## Ir2CuAl4 (R-3m)
PET-OMAD-S (machine-learned potential) results
ΔE_f: -0.66 eV/atom

## BaPdO3 (P6_3mc, hexagonal)
WC results
electron band mass: 1.37 m_0

## PbSi3 (C2/m)
r²SCAN+SOC results
DOS near E_F (about ±0.2 eV): 0.065 states/eV per atom

## Ba2SiS4 (Ama2)
HSE results
ΔE_f: -1.76 eV/atom

## Sr2LaNbO6 (C2/m, monoclinic)
r²SCAN results
lowest zone-center optical phonon frequency (negative if imaginary): 27.18 1/cm
mean high-frequency relative permittivity: 4.292
directionally averaged long-wavelength refractive index: 2.072

## Sn2Ge2SSe3 (R3m, rhombohedral), -0.75% uniaxial strain along [11-20]
GGA-PBEsol results
remark: doubtful: it relaxed to a cell whose proportions differ from the given one's by over 8%; without LO-TO splitting
top zone-centre optical mode: 219 1/cm

## In2Al2PBi3 (R3m, rhombohedral)
GAM results
atomic volume: 35.1 Å3/atom

## C6H4ClNO2 (P1, triclinic)
HSE06+D3(BJ) results
lowest zone-center optical phonon frequency (negative if imaginary): 60.91 1/cm

## SrPbBr2Cl2 (P-4m2, tetragonal)
r²SCAN results
remark: doubtful
directionally averaged hole effective mass (harmonic mean): 1.235 m_0

## Mn2CoAl (F-43m, cubic)
N12 results
remark: doubtful
max. atomic spin moment m_s: 2.122 μB

## Hg3SSe2 (P31m, trigonal)
GGA-PBEsol results
G_VRH: 14.38 GPa
Young's modulus (Voigt–Reuss–Hill average): 39.59 GPa
second-order elastic constant C11: 74.05 GPa
second-order elastic constant C12: 47.13 GPa
second-order elastic constant C13: 38.73 GPa
second-order elastic constant C33: 85.57 GPa

## AlNb2Mo3 (Cmmm, orthorhombic)
MACE-MPA-0 (machine-learned potential) results
G_VRH: 59.11 GPa
Young's modulus (Voigt–Reuss–Hill average): 162.1 GPa
Poisson's ratio (Voigt–Reuss–Hill average): 0.371
longitudinal sound velocity v_l (polycrystalline): 5.836 km/s
isotropic aggregate V_S: 2.643 km/s
elastic Debye temperature θ_D: 349.4 K